Crystal; Symmetry; System; Method; Remark; Result; experiment
Ni7W6(10-11) surface; R-3m; thickness t = 8.0 Å; HSE06; doubtful: it includes the strain energy of another functional's geometry; surface energy 3.14 J/m²; -
SnPb2Se3; C2/m; -; r2SCAN; -; formation energy -0.59 eV per atom; -
La3Pt9ZnB2; P-3m1; Cl substituting for B, 1 in 4; r2SCAN+SOC; -; density of states within about 0.4 eV of the Fermi level 0.260 states/eV per atom; -
Al5Ni2Co2Rh(101) surface; P4/mmm; thickness t = 5.6 Å; HSE06; -; "density of states within about 0.2 eV of the Fermi level 0.268 states/eV per atom; spin polarisation near the Fermi level 11.89 %; largest spin moment on one atom 1.848 μB"; -
Ta2PtTe2Se4; C2/m; -; SevenNet-0 (machine-learned potential); doubtful: it includes the strain energy of another functional's geometry; energy of mixing from PtTa2Se6 and PtTa2Te6 in the C2/m structure 6.166 meV/atom; -
PuGa3; P63/mmc; Pb substituting for Ga, 1 in 18; PET-OMat-S (machine-learned potential); not the ground state; substitution energy 0.92 eV; -
Sn2VBaF8; P-1; -; PBEsol; -; formation energy -2.66 eV per atom; -
tetragonal perovskite RuSrO3; I4/mcm; -; PBEsol+DMFT; -; "largest lasting moment of a d shell in the paramagnet 1.189 μB; largest instantaneous moment of a d shell 1.842 μB"; -
CaMgPd; Pnma; (100) surface, 14.5 Å film; r2SCAN; -; work function 3.74 eV; -
L10 AuCu; P4/mmm; Mo substituting for Cu, 1 in 16; vdW-DF2; -; density of states within about 0.4 eV of the Fermi level 0.389 states/eV per atom; -
Ga3InTeSe3; P3m1; Sb at the Se position (site 2 of 3), substitution level 1/12; r2SCAN+rVV10; doubtful: the moment doesn't fit the electron count, so bands are partly filled on this k-mesh; "net spin moment of the cell 0.541 μB; largest spin moment on one atom 0.052 μB"; -
Cd2BeMgTe4(010) surface; Cm; thickness t = 4.4 Å; MS1; -; ionization energy 5.73 eV; -
Cu2SrO3; Cmmm; -; r2SCAN; -; density of states within about 0.4 eV of the Fermi level 0.299 states/eV per atom; -
In5ZnPd6(010) surface; C2/m; thickness t = 20.5 Å; BEEF-vdW; -; work function 4.63 eV; -
AlCo3Ti2(100) surface; Cmmm; thickness t = 8.2 Å; N12; -; calculated band gap 0.00 eV; -
Zr5Mo; P4/mmm; -; r2SCAN; -; density of states within about 0.4 eV of the Fermi level 1.421 states/eV per atom; -
InSbO3; R-3; sheet, layer number N = 1; r2SCAN+D3(BJ); -; cleavage energy 0.24 J/m²; -
Os3YB2; P6/mmm; neutral Os-on-Y antisite defect, 36-atom supercell, referenced to the pure elements; MACE-MPA-0 (machine-learned potential); -; formation energy 3.44 eV; -
Sn2Mg2PAs3; C2; S at the P position, substitution level 1/4; HSE06; doubtful: it includes the strain energy of another functional's geometry; substitution energy 0.00 eV; -
Au2PdLa3Mg3; P-62m; -; PBEsol; without LO-TO splitting; highest zone-center phonon 253 cm⁻¹; -
AuNiY(001) surface; P2_1/c; thickness t = 13.7 Å; HSE06; -; work function 3.75 eV; -
MnKCl3(100) surface; P4/mbm; thickness t = 3.4 Å; HSE03; not the ground state; ionization energy 6.02 eV; -
Ca2PdZn7; P-4m2; -; r2SCAN; doubtful; density of states within about 0.4 eV of the Fermi level 0.372 states/eV per atom; -
Pt(110) surface; -; thickness t = 9.7 Å; r2SCAN+SOC; -; work function 5.22 eV; work function = 5.35 eV (fcc, (110) face)
Hf2S; P6_3/mmc; Au at the Hf position, substitution level 1/16; PBEsol; -; substitution energy 1.11 eV; -
GaBNP; P3m1; (11-20) surface, 6.4 Å film; PET-OMat-S (machine-learned potential); -; surface energy 0.94 J/m²; -
LaMg3Ca2(101) surface; P4/mmm; thickness t = 11.1 Å; r2SCAN+SOC; -; density of states within about 0.2 eV of the Fermi level 1.024 states/eV per atom; -
ZrSHCl; R3m; sheet, 2-layer; GLLB-SC; -; calculated smallest direct gap 1.781 eV; -
AlCsTe2(100) surface; C2/c; thickness t = 11.1 Å; HSE06; -; calculated smallest direct gap 2.704 eV; -
NiCoRu(010) surface; Pmm2; thickness t = 8.9 Å; PBEsol; -; work function 4.88 eV; -
Al7Ag; P4/mmm; neutral Al-site vacancy (site 4 of 4), supercell of 32 atoms; r2SCAN+SOC; -; density of states within about 0.4 eV of the Fermi level 0.364 states/eV per atom; -
CoNaF3(100) surface; Pnma; thickness t = 11.2 Å; HSE06; not the ground state; ionization energy 6.88 eV; -